DFT results

- Co4GaSe8 (F-43m, cubic), (001) face, film thickness 10.0 Å: vdW-DF3-opt1 average DOS within approximately ±0.2 eV of the Fermi level 0.485 states/eV per atom
- TiRh5 (Cmmm, orthorhombic), (100) face, film thickness 7.6 Å: BLYP average DOS within approximately ±0.2 eV of the Fermi level 1.345 states/eV per atom
- NbPdSi (Pnma, orthorhombic), (010) face, film thickness 5.6 Å: HSE12s average DOS within approximately ±0.2 eV of the Fermi level 0.523 states/eV per atom
- Ta2W3 (R-3m), (11-20) surface, 9.0 Å film: HSE06 average DOS within approximately ±0.2 eV of the Fermi level 0.512 states/eV per atom
- MoPt5Cu4 (P4/mmm, tetragonal), (101) face, film thickness 10.9 Å: r²SCAN+D3(BJ)+SOC average DOS within approximately ±0.2 eV of the Fermi level 0.718 states/eV per atom
- MnCu2Ga (Fm-3m), (110) surface, 4.1 Å film: BEEF-vdW average DOS within approximately ±0.2 eV of the Fermi level 0.542 states/eV per atom, spin polarization around the Fermi energy -14.99 %, largest local magnetic moment (spin contribution) 3.899 μ_B
- La2PtSn2 (C2/m, monoclinic): PBEsol average DOS within approximately ±0.2 eV of the Fermi level 0.639 states/eV per atom, VRH shear modulus G 34.55 GPa, polycrystalline Young's modulus (Hill) 90.40 GPa, Poisson's ratio (Voigt–Reuss–Hill average) 0.308, polycrystalline longitudinal sound velocity 3.740 km/s, transverse elastic wave velocity in the polycrystal 1.969 km/s
- FeIr4Zn, thin (110)-oriented layer, with a thickness of about 8 Å: r2SCAN (remark: not the ground state) average DOS within approximately ±0.2 eV of the Fermi level 0.997 states/eV per atom, spin polarization around the Fermi energy 0.79 %, largest local magnetic moment (spin contribution) 3.341 μ_B
- Y2PtAg (P4/mmm, tetragonal), (110) face, film thickness 7.4 Å: SCAN+rVV10 (remark: doubtful) average DOS within approximately ±0.2 eV of the Fermi level 0.648 states/eV per atom
- Ta2InSe2S2 (Imm2, orthorhombic), (100) face, film thickness 5.1 Å: PBEsol average DOS within approximately ±0.2 eV of the Fermi level 0.372 states/eV per atom
- Au4Sn2Bi3 (C2/m, monoclinic), (100) face, film thickness 11.8 Å: optB88-vdW (remark: doubtful) average DOS within approximately ±0.2 eV of the Fermi level 0.353 states/eV per atom
- Ti3W2Zn (P4/mmm, tetragonal), (110) face, film thickness 6.7 Å: r2SCAN average DOS within approximately ±0.2 eV of the Fermi level 1.230 states/eV per atom
- La2AuAl6Ge4 (R-3m, rhombohedral), (10-11) face, film thickness 3.7 Å: r²SCAN+SOC average DOS within approximately ±0.2 eV of the Fermi level 0.454 states/eV per atom
- Ca2PtAu (Amm2, orthorhombic): LDA average DOS within approximately ±0.2 eV of the Fermi level 0.351 states/eV per atom, mean Fermi speed 6.735 10⁵ m/s
- La3Ni2Ge2 (Immm, orthorhombic): PBEsol average DOS within approximately ±0.2 eV of the Fermi level 0.917 states/eV per atom, VRH shear modulus G 20.44 GPa, polycrystalline Young's modulus (Hill) 56.03 GPa, Poisson's ratio (Voigt–Reuss–Hill average) 0.371, polycrystalline longitudinal sound velocity 3.750 km/s, transverse elastic wave velocity in the polycrystal 1.699 km/s
- SrMg2Pt (Cmcm, orthorhombic), (001) face, film thickness 12.2 Å: HSE06 average DOS within approximately ±0.2 eV of the Fermi level 0.429 states/eV per atom